DFT results

compound; space group; case; method; remark; result
Fe3Mn2; Fmmm; pressurized to 6 GPa; PBEsol; -; cell volume per atom 10.5 Å3/atom
Pt3Au2; P-3m1; -; PET-OMAD-S (machine-learned potential); -; cell volume per atom 15.8 Å3/atom
Mo9Ti2Ta; Immm; -; PBEsol; -; incompressibility 246 GPa
TaPt3; Pm-3m; -; r²SCAN-L; -; "electronic density of states near the Fermi level (within about 0.2 eV) 1.338 states/eV per atom; average Fermi velocity 2.379 10⁵ m/s"
tellurium disulfide; C2; -; HSE06+D3; -; calculated lowest direct band-gap energy E_dir 2.763 eV
ZrMgNa2Te4; P2/m; -; PBEsol; -; "G_Hill 17.12 GPa; isotropic Young's modulus in the Voigt–Reuss–Hill (VRH) scheme 43.78 GPa; Poisson's ratio νH in the Hill approximation 0.278; longitudinal wave velocity of the polycrystalline aggregate 3.362 km/s; S-wave velocity of the polycrystalline material 1.863 km/s; θD^el 202.8 K"
Ga5Al2P4As3; R3m; -; GFN1-xTB (tight binding); -; cell volume per atom 22.6 Å3/atom
Sc3CuO6; P-1; -; SevenNet-l3i5+D3(BJ) (machine-learned potential); without LO-TO splitting; ω_max(Γ) 640 1/cm
ScCuSnS3; P21/m; -; HSE06; -; effective mass of electrons 0.57 mₑ
WInO4; Cmmm; -; MACE-MPA-0 (machine-learned potential); doubtful: it relaxed to a cell whose proportions differ from the given one's by over 8%; cell volume per atom 12.7 Å3/atom
Ti6Co4CuAg; I4/mmm; -; EAM (force field); doubtful: it relaxed to a cell whose proportions differ from the given one's by over 8%; cell volume per atom 15.0 Å3/atom
YTeBr; Pmmn; (001) biaxial strain, ε = +1%; PET-MAD-S 1.6+D3(BJ) (machine-learned potential); -; "energy difference ΔE with respect to the unstrained lattice 1.793 meV per atom; average in-plane normal stress (+ tensile, − compressive) 0.814 GPa"